Computed values

1. BaSrPt2Ge6 (Amm2): MACE-MPA-0 (machine-learned potential) bulk modulus 73 GPa
2. Mg3Ga2O6 (R3m): PET-MAD-S 1.6 (machine-learned potential) lowest optical phonon at the zone centre (negative if imaginary) 64.49 cm⁻¹, mean lattice thermal conductivity at 300 K 6.274 W/(m K), lattice thermal conductivity across the c axis at 300 K 6.780 W/(m K), lattice thermal conductivity along the c axis at 300 K 5.260 W/(m K), mean lattice thermal conductivity at 300 K with a single isotope of each element 6.354 W/(m K)
3. tetragonal titanium ruthenium cobalt phosphide TiRuCoP2 (I-4m2, tetragonal), with the lattice vectors of ScRuCoP2: HISS+SOC density of states within about 0.2 eV of the Fermi level 0.270 states/eV per atom
4. monoclinic AgCuSi2N2O2 (Pm, monoclinic): GGA-PBEsol energy of formation -1.27 eV per atom